RPBE//rev-vdW-DF2 gives the elementary step SiH4(ads) + Cl(ads) → SiH3(ads) + HCl(ads) on the Si-terminated (110) surface of Mo5Si3 (remark: only an estimate, as no saddle converged) an activation barrier from reactants adsorbed at infinite separation of 2.08 eV.

DD-RSH-CAM gives Bi on C's site in Si2CN4 (Aea2) (remark: spin-orbit coupling matters here, and is left out; this method missed its lab check) an acceptor level (-/0) above E_v of 3.38 eV and an acceptor level (-/0) below E_c of 4.08 eV.

r2SCAN with semicore states gives an O atom (bonded to 1 In and 3 Zn at 1.99 to 2.38 Å) in a-InGaZnO (In:Ga:Zn = 5:1:6) (defect-free, melt-quenched sample 7) (remark: such values missed their lab check; a learned potential made the glass; the sign means little, as η is near 1) a C_Q(¹⁷O) of -3.53 MHz.

optB86b-vdW on r2SCAN geometries predicts that vacancy-mediated Ca diffusion in cubic OsAl (Pm-3m) (Os-site species + V_Os pair, chemical-potential range cut off by elemental precipitation or spontaneous vacancies, stability against other compounds not imposed) (remark: the same calculation in r2SCAN missed its lab check; an upper bound; diffusion in real samples may be far faster) has an Os-rich activation energy for diffusion via equilibrium vacancies of 3.78 eV and an Al-rich activation energy for diffusion via equilibrium vacancies of 3.04 eV.

RPBE//rev-vdW-DF2 gives the reaction 1/2 [RhCl(CO)2]2(g) + 1/6 B2H6(g) → Rh(s) + 1/3 BCl3(g) + 2 CO(g) + 1/2 H2(g) (remark: this method missed its lab check, putting depositions too far uphill) a Gibbs reaction energy at 200 °C, all gases at 1 bar each of -0.26 eV.

HISS gives C on O's site with added H near the interface of amorphous SiO2 on β-Ga2O3(-201) (at a depth of 3.2 Å inside the β-Ga2O3, measured from interface 1) (remark: one site in one model; includes a wider rearrangement of the stack; an unsure charge correction; the passivant doesn't stay bonded at the defect; its depth differs with its charge; not checked against measurements) an E_b(H) at constant q = +5 (vs. free H atom, E_b > 0 means bound) of 4.90 eV and a binding energy (positive if bound) relative to a free H atom (Fermi level at mid-gap of β-Ga2O3) of 5.79 eV.

r2SCAN+rVV10 predicts that SiHCl3 adsorbed on NH2/NH3-terminated GaN(0001), 3 NH2 and 1 NH3 per 4 top Ga atoms (undissociated, 0.95 molecules/nm²) (remark: the slab has an unscreened polarization field) has an adsorbate charge state from Bader charge analysis (net charge, electron gain negative) of 0.00 e and a change in vacuum level on adsorption of -0.31 eV.

PBEsol on HSE06 geometries predicts that a C–C defect pair (C_O–C_O) in corundum (aluminum(III) oxide) (charge +1, spin 1/2, about C1 symmetry, nucleus: C with 1 C at 1.32 Å and 3 Al at 2.04 to 2.10 Å, part of the defect, 1.32 Å from the atom with the most spin) has an A_iso(¹³C) of -5.61 MHz, a b(¹³C) (where A∥ = a + 2b) of 27.6 MHz and a ∫(ρ↑ − ρ↓) dV over the atom's Voronoi cell of 0.272 electrons.

r2SCAN gives a Ga atom (bonded to 5 O; to 4 O without the defect; 1.77 Å from the defect) at an O vacancy (charge +2; the missing O was bonded to 3 Ga; nearest metals Ga at 1.8 Å, Ga at 2.0 Å, Ga at 2.4 Å, Ga at 3.2 Å and Ga at 3.2 Å) in amorphous Ga-Zn oxide (Ga:Zn = 5:1) (remark: such values missed their lab check; a learned potential made the glass) a ⁷¹Ga quadrupolar coupling constant C_Q of -6.4 MHz and an EFG tensor asymmetry of 0.69.

r2SCAN predicts that a C–C defect pair (C_S–C_S) in tungstenite (tungsten(IV) sulfide) (P63/mmc) (2H polytype, at the measured lattice, charge -1, D3h symmetry, local vibrational mode: the 2nd highest of 5, shared by the defect's C and C, 2-fold degenerate) has a harmonic isotopic shift Δν of the doubly labelled ¹³C₂ defect relative to the ¹²C₂ defect of -26.9 cm⁻¹.

HSE06 ΔSCF on r2SCAN+rVV10 geometries predicts that a surface O atom (bonded to 2 Hf; level with the adsorbate-free surface's top heavy atom) beside intact adsorbed SiMe3Cl on pristine monoclinic HfO2(001) (adsorption density 0.95 nm⁻²) (remark: its lab check passed, but had no case like this; the surface is metastable, as it has a lower form; at best metastable, as a reacted form is lower; a bond of the surface opens) has an O 1s binding energy (referenced to the vacuum level of the adsorbate-free surface, calibrated to one measured line) of 534.89 eV and an O 1s binding energy shift relative to the substrate peak of -1.15 eV.

DD-PBE0 on HSE06 geometries gives C on O's site next to Mg on Zr's site in monoclinic ZrO2 (P21/c) (charge +1, spin 1/2, on the O site with 3 Zr at a mean 2.09 Å, about C1 symmetry, nucleus: Zr with 7 O at 2.10 to 2.20 Å, 3.36 Å from the atom with the most spin) (remark: this charge is never the stable one; the isotropic part lacks core polarization) an anisotropic component (A∥ − A_iso)/2 of the ⁹¹Zr hyperfine tensor of -1.35 MHz.

HSE06 on r2SCAN geometries gives a Ga atom (neighbours O at 1.86, 1.90, 1.91 and 1.97 Å; nearest metal Ga at 2.79 Å; 1.82 Å from the defect) at an O vacancy with one H 3.0 Å away (charge 0; as H on metal; the missing O was bonded to 3 Ga; the metals nearest to the vacant site are Ga at 1.6 Å, Ga at 1.8 Å, Ga at 2.2 Å, Ga at 3.5 Å and Ga at 3.5 Å) in amorphous In-Ga oxide (In:Ga = 1:5) (remark: a learned potential made the glass; this form is never the stable one in HSE06) a s-orbital spin population in the atom's PAW sphere of 0.021 electrons, a p-orbital spin population in the atom's PAW sphere of 0.029 electrons and a local d spin magnetization in the PAW sphere of 0.016 electrons.

binary-encounter-Bethe (BEB) theory on Hartree-Fock orbitals with an ωB97M-V threshold predicts that gaseous CFClBrI (name: bromochlorofluoroiodomethane) (remark: this method missed its lab check) has a maximum total electron-impact ionization cross section of 13.8 Å².

ωB97X-D3(BJ) gives the reaction of Rh(CH2CHCH2)(CO)2 with PH3 to form Rh(PH2)(CO)2 and CH3CHCH2 in the gas phase a TS entropy at 298 K and 1 bar relative to separated reactants (singlet pathway, step 2 of 2) of -149.8 J/(mol K) and a zero-point vibrational energy (ZPVE) of the transition state relative to the separated reactants for singlet step 2 of 2 of 3.3 kJ/mol.

r2SCAN ΔSCF predicts that Se on Si's site next to interstitial Ni in diamond cubic Si (Fd-3m) (charge +2, atom: Se with 1 Ni at 2.33 Å and 4 Si at 2.45 to 2.68 Å, part of the defect) (remark: such values missed their lab check, which had only other elements; one k-point can split like atoms by about 0.3 eV; less sure, as charge may have moved towards the hole) has a Se 3d core-level binding energy shift relative to substitutional Se on the Si site in charge state 0 of 1.05 eV and a Se 3d XPS shift due to final-state effects (referenced to selenium substituting for silicon in the 0 charge state) of 0.06 eV.

ωB97M-V/SMD//B3LYP-D4 predicts that the second intermediate in the aqueous cleavage of the Si-N bond of Si(NH2)F2-N(SiH3)2 (a cluster model of silicon nitride) by HF with HCl (3 further explicit waters, etchant at 1 mol/L, its parts already together, associative path; at this point: adduct) has a Si(central)–N(leaving) Wiberg index of 0.65, an IAO atomic charge at the Si centre of 1.89 e, an IAO charge q(N) of the leaving atom of -1.33 e and a new-bond Si–O Wiberg index of 0.37.

rev-vdW-DF2//r2SCAN+rVV10 predicts that the reaction Co* + 2 Cl* + DME(g) → CoCl2(DME)(g) (DME = 1,2-dimethoxyethane) at the added Co atom (originally bonded to 4 Cl) on CoCl2(10-14) with a single extra CoCl2 formula unit (periodic surface cell, 1.49 nm² in area) (remark: not checked against measurements) has a net reaction energy per atom removed of 0.06 eV.

ωB97M-V/SMD//B3LYP-D4 gives the hydrolysis of the Si–Br bond in Si(SiH3)3–Br (a cluster model of halogen-etched silicon) in aqueous solution (associative mechanism, in pure water, 4 extra water molecules treated explicitly) (remark: this method missed its lab check; in ωB97M-V/SMD it lies below a neighboring minimum, so is no barrier from that side) a ΔG(TS2, Si–Br cleavage + H transfer) vs. separated reactants at 25 °C of 9.4 kJ/mol.

RPBE//rev-vdW-DF2 gives HCHO(a) → CH2(a) + O(a) on Ru(0001) precovered with 2.9 trimethylenemethane/nm² (1.02 nm² cell, tmm: trimethylenemethane) (remark: the reactant is unbound in this method, so this means little) an E_a from the adsorbed reactant of 1.13 eV.

HISS predicts that a regular O site near the amorphous Al2O3/SnO(001) interface (3.8 Å into the amorphous Al2O3 from interface 2, total charge +1, reaction: O-H → H on another O, sought towards the channel's middle) (remark: one path at one site in one model; an end point may not be fully relaxed; the path dips below its end; not checked against measurements) has a reverse activation energy of 1.19 eV and an energy difference between final and initial states, E_f − E_i of -0.17 eV.

RPBE//rev-vdW-DF2 predicts that Mo(C6H6)2(g) + 8 O3(g) → Mo(s) + 12 CO2(g) + 6 H2(g) (remark: this method missed its lab check, putting depositions too far uphill) has a ΔE_elec of reaction of -60.10 eV, a Gibbs reaction energy at 200 °C, all gases at 1 bar each of -66.29 eV, a Gibbs reaction energy at 300 °C, all gases at 1 bar each of -67.45 eV and a Gibbs reaction energy at 400 °C, all gases at 1 bar each of -68.61 eV.

r2SCAN+rVV10 predicts that the band of the O-H stretch of hydrogen-bonded OH bonded to Si (one mode per cell) at the reacting site before the step Y-O-H* + HfCl4 → Y-O-HfCl3* + HCl (earlier: YCp3 binds at O-H and loses Cp as CpH, then H2O replaces the grafted group's Cp with OH, releasing CpH (twice)) on α-cristobalite SiO2(101) with 4.9 single silanols per nm² (1.6 nm² cell) (remark: not checked against measurements; one OH had gained or lost an atom beforehand, which the equation doesn't show; noisy force constants) has an infrared intensity per cell for polarization perpendicular to the surface of 130 km/mol.

optB88-vdW//rev-vdW-DF2 gives CH3O adlayer on the Al-terminated NiAl (100) facet (slab area 1.0 × 10⁻¹⁴ cm² per cell) (remark: not checked against measurements; the surface itself rearranges; at best metastable in rev-vdW-DF2; may be far too high, as forms that rebuild the surface were set aside) an average formation energy per adsorbate at a coverage of 13.1 nm⁻², relative to gas-phase CH4, H2O and H2 of 0.15 eV.

rev-vdW-DF2//r2SCAN+rVV10 gives the etch step (*Si)SiCl3 + *Ge-Cl → *Si-*Ge + SiCl4(g), where the two that stay were already bonded before the step (SiCl4 leaving, with a neighbour's Cl; once the site has reacted with 2 Cl2) on Si0.5Ge0.5(100)-(2×1), with one Cl on each dimer atom (at the Si that starts bonded to Cl at 2.05, Cl at 2.05, Cl at 2.06 and Si at 2.46 Å, whose 2.46 Å bond breaks, 1.22 nm² cell) (remark: not checked against measurements; includes the strain of a crowded layer; may include the relief of strain in an etched pit; one random arrangement of the alloy) a reaction energy to the pre-desorption adsorbed state of -0.63 eV.

PBEsol ΔSCF on r2SCAN geometries gives Be on Si's site next to Ti on Si's site in 4H-SiC (P63mc) (4H polytype, charge -2, on the Si site with 4 C at 1.89 to 1.90 Å and the Si site with 4 C at 1.88 to 1.89 Å, atom: Be with 4 C at 1.88 to 1.92 Å, part of the defect) (remark: such values missed their lab check, which had only other elements) a Be 1s core-level binding energy shift relative to substitutional Be on the Si site in charge state -2 of 0.16 eV.

HSE06 on r2SCAN geometries predicts that a Ga atom (bonded to 4 O; 3.04 Å from the defect) at an O vacancy holding one H (charge +1; as H on metal; the missing O was bonded to 1 Ga and 3 Zn; nearest metals Zn at 1.6 Å, Ga at 2.3 Å, Zn at 2.5 Å, Ga at 3.0 Å and Zn at 3.2 Å) in a-InGaZnO (In:Ga:Zn = 1:3:6) (remark: such values missed their lab check; a learned potential made the glass) has a ⁷¹Ga quadrupolar coupling constant C_Q of -16.0 MHz.

HSE06 on r2SCAN geometries gives a Zn atom (neighbours O at 1.93, 1.98 and 2.02 Å; H at 1.69 Å; nearest metal Zn at 2.86 Å; 1.69 Å from the defect) at an O vacancy holding one H (charge 0; as H on metal; the missing O was bonded to 1 Ga and 2 Zn; nearest metals Zn at 1.2 Å, Ga at 1.7 Å, Zn at 2.5 Å, Zn at 3.3 Å and Ga at 3.4 Å) in amorphous ternary oxide containing gallium and zinc in a mole ratio of 1 to 2 (remark: a learned potential made the glass; it may ionize in a larger cell; this form is never the stable one in HSE06) a s-orbital spin population in the atom's PAW sphere of 0.018 electrons, a p-orbital spin population in the atom's PAW sphere of 0.027 electrons and a local d spin magnetization in the PAW sphere of 0.012 electrons.

r2SCAN+rVV10//rev-vdW-DF2 gives MoF5(ads) → MoF4(ads) + F(ads) on tetragonal MoSi2(112) (Si termination, Si precoverage 16.9 nm⁻²) (slab area 1.24 × 10⁻¹⁴ cm² per cell) (remark: the same calculation in rev-vdW-DF2 missed its lab check on clean surfaces' barriers; the surface itself rearranges; the layer rearranges into a lower form than its reference; an adsorbed state may be short-lived; a ligand has nearly left the adsorbed molecule; the layer has a lower arrangement that the search missed; counts from the reactant's rearranged layer; no saddle, as the path falls straight to the products; the top lies below the separated reactants or products) a barrier along the proposed path, relative to the adsorbed reactant of -0.04 eV.

ωB97M-V/SMD//B3LYP-D4 with no outer waters and a literature proton hydration energy predicts that the aqueous equilibrium [Ba(C2H5O7P2)(H2O)6]⁻ ⇌ [Ba(C2H4O7P2)(H2O)4]²⁻ + 2 H2O + H⁺ (ligand, in any protonation state: 1-hydroxyethane-1,1-diphosphonate) (remark: this method missed its lab check; the method's mean absolute error on like measurements is 4.1 log units) has an acid dissociation constant (pKa) at 25 °C of 11.2 and a standard Gibbs energy of reaction (Δ_rG°) at 25 °C of 63.9 kJ/mol.

PBEsol predicts that the band of the symmetric Si-C stretch of CH3 bonded to Si (one mode per cell) at the reacting site after the step SiHMe3 → SiMe3* + H* on bare Ir(111) (1.0 nm² cell) (remark: not checked against measurements; the product may have lower forms) has an infrared intensity per cell for polarization perpendicular to the surface of 7.7 km/mol.

HISS predicts that Tc incorporated on the Al sublattice (Tc_Al) in aluminium nitride (AlN) (total magnetic moment 5 μB for q = -1 and 4 μB for q = -2) (remark: such values missed their lab check) has a FWHM at 0 K of the luminescence from hole capture by a centre of charge -2 of 0.49 eV.